formula & functional & remark & energy required to break the bond at T = 0 K [eV] \\
\hline
gas-phase dissociation B(NH2)(NHtBu)2 → B(NH2)(NHtBu) + NHtBu & PBE0-D3(BJ)//ωB97X-D3(BJ) & not checked against measurements & 4.74 \\